{"compound": "Sc4Mg5Ag2", "space_group": "P2/m", "method": "r²SCAN", "Sc 3d projected DOS at the Fermi level (states/eV per Sc atom)": 1.44, "Ag 4d projected DOS at the Fermi level (states/eV per Ag atom)": 0.060}
{"compound": "ScZrPtCu", "space_group": "F-43m, #216", "method": "r²SCAN", "Sc 3d projected DOS at the Fermi level (states/eV per Sc atom)": 0.75, "Zr 4d projected DOS at the Fermi level (states/eV per Zr atom)": 1.27, "Pt 5d projected DOS at the Fermi level (states/eV per Pt atom)": 0.25, "Cu 3d projected DOS at the Fermi level (states/eV per Cu atom)": 0.14}
{"compound": "Y4ScIn3", "space_group": "R-3m, #166", "method": "r²SCAN", "Y 4d projected DOS at the Fermi level (states/eV per Y atom)": 0.84, "Sc 3d projected DOS at the Fermi level (states/eV per Sc atom)": 1.28, "In 5s projected DOS at the Fermi level (states/eV per In atom)": 0.016, "In 5p projected DOS at the Fermi level (states/eV per In atom)": 0.27}
{"compound": "Sr3Zn4Sn4", "space_group": "Immm, #71", "method": "r²SCAN", "Sr 4d projected DOS at the Fermi level (states/eV per Sr atom)": 0.39, "Zn 3d projected DOS at the Fermi level (states/eV per Zn atom)": 0.009, "Sn 5s projected DOS at the Fermi level (states/eV per Sn atom)": 0.025, "Sn 5p projected DOS at the Fermi level (states/eV per Sn atom)": 0.34}
{"compound": "Co2NiCu", "space_group": "P4mm, #99", "method": "r²SCAN", "Co 3d projected DOS at the Fermi level (states/eV per Co atom)": 0.56, "Ni 3d projected DOS at the Fermi level (states/eV per Ni atom)": 0.52, "Cu 3d projected DOS at the Fermi level (states/eV per Cu atom)": 0.14}
{"compound": "SnSiSe3", "space_group": "P-31m, #162", "method": "r2SCAN+rVV10", "Sn 5s projected DOS at the Fermi level (states/eV per Sn atom)": 0.52, "Sn 5p projected DOS at the Fermi level (states/eV per Sn atom)": 0.042, "Si 3p projected DOS at the Fermi level (states/eV per Si atom)": 0.027, "Se 4p projected DOS at the Fermi level (states/eV per Se atom)": 0.42}
{"compound": "Sr2IrAu3Ga4", "space_group": "P-4m2, #115", "method": "r²SCAN", "Sr 4d projected DOS at the Fermi level (states/eV per Sr atom)": 0.43, "Ir 5d projected DOS at the Fermi level (states/eV per Ir atom)": 0.83, "Au 5d projected DOS at the Fermi level (states/eV per Au atom)": 0.12, "Ga 4s projected DOS at the Fermi level (states/eV per Ga atom)": 0.042, "Ga 4p projected DOS at the Fermi level (states/eV per Ga atom)": 0.47}
{"compound": "YNi3AlB", "space_group": "P6/mmm, #191", "method": "r²SCAN", "Y 4d projected DOS at the Fermi level (states/eV per Y atom)": 0.66, "Ni 3d projected DOS at the Fermi level (states/eV per Ni atom)": 0.65, "Al 3p projected DOS at the Fermi level (states/eV per Al atom)": 0.31, "B 2p projected DOS at the Fermi level (states/eV per B atom)": 0.33}
{"compound": "Hf2TiRh3", "space_group": "P-3m1, #164", "method": "r²SCAN", "Hf 5d projected DOS at the Fermi level (states/eV per Hf atom)": 0.70, "Ti 3d projected DOS at the Fermi level (states/eV per Ti atom)": 1.94, "Rh 4d projected DOS at the Fermi level (states/eV per Rh atom)": 0.79}
{"compound": "Sn3Bi2", "space_group": "Immm, #71", "method": "r2SCAN+rVV10", "Sn 5s projected DOS at the Fermi level (states/eV per Sn atom)": 0.096, "Sn 5p projected DOS at the Fermi level (states/eV per Sn atom)": 0.31, "Bi 6s projected DOS at the Fermi level (states/eV per Bi atom)": 0.033, "Bi 6p projected DOS at the Fermi level (states/eV per Bi atom)": 0.56}
{"compound": "ZrRhIrSn", "space_group": "I-4m2, #119", "method": "r²SCAN", "Zr 4d projected DOS at the Fermi level (states/eV per Zr atom)": 0.18, "Rh 4d projected DOS at the Fermi level (states/eV per Rh atom)": 0.23, "Ir 5d projected DOS at the Fermi level (states/eV per Ir atom)": 0.19, "Sn 5s projected DOS at the Fermi level (states/eV per Sn atom)": 0.004, "Sn 5p projected DOS at the Fermi level (states/eV per Sn atom)": 0.10}
{"compound": "Y5In2Bi", "space_group": "I4/mcm", "method": "r²SCAN", "Y 4d projected DOS at the Fermi level (states/eV per Y atom)": 0.94, "In 5s projected DOS at the Fermi level (states/eV per In atom)": 0.013, "In 5p projected DOS at the Fermi level (states/eV per In atom)": 0.19, "Bi 6s projected DOS at the Fermi level (states/eV per Bi atom)": 0.004, "Bi 6p projected DOS at the Fermi level (states/eV per Bi atom)": 0.049}
{"compound": "YSc2Ag", "space_group": "P4mm, #99", "method": "r²SCAN", "Y 4d projected DOS at the Fermi level (states/eV per Y atom)": 1.23, "Sc 3d projected DOS at the Fermi level (states/eV per Sc atom)": 0.83, "Ag 4d projected DOS at the Fermi level (states/eV per Ag atom)": 0.060}
{"compound": "Y2Ir3Ga9", "space_group": "Cmcm, #63", "method": "r²SCAN", "Y 4d projected DOS at the Fermi level (states/eV per Y atom)": 0.43, "Ir 5d projected DOS at the Fermi level (states/eV per Ir atom)": 0.29, "Ga 4s projected DOS at the Fermi level (states/eV per Ga atom)": 0.027, "Ga 4p projected DOS at the Fermi level (states/eV per Ga atom)": 0.16}
{"compound": "La3Rh2PdSn3", "space_group": "P-62m, #189", "method": "r²SCAN", "La 5d projected DOS at the Fermi level (states/eV per La atom)": 0.54, "La 4f projected DOS at the Fermi level (states/eV per La atom)": 0.073, "Rh 4d projected DOS at the Fermi level (states/eV per Rh atom)": 0.43, "Pd 4d projected DOS at the Fermi level (states/eV per Pd atom)": 0.12, "Sn 5s projected DOS at the Fermi level (states/eV per Sn atom)": 0.019, "Sn 5p projected DOS at the Fermi level (states/eV per Sn atom)": 0.38}
{"compound": "Sr3Ag2Al7", "space_group": "R-3m, #166", "method": "r²SCAN", "Sr 4d projected DOS at the Fermi level (states/eV per Sr atom)": 0.47, "Ag 4d projected DOS at the Fermi level (states/eV per Ag atom)": 0.050, "Al 3p projected DOS at the Fermi level (states/eV per Al atom)": 0.37}